1. monoclinic zirconium oxide (space group P2_1/c, no. 14), carbon–vacancy complex (CO–VO), charge -1, spin 1/2, on the O site with 4 Zr at a mean 2.21 Å and the O site with 3 Zr at a mean 2.09 Å, about C1 symmetry, nucleus: Zr with 5 O at 2.11 to 2.20 Å and 1 C at 2.12 Å, 4.15 Å from the atom with the most spin: PBEsol on HSE06 geometries (remark: not checked against measurements; the sign means little, as η is near 1) quadrupolar coupling constant of ⁹¹Zr 58.4 MHz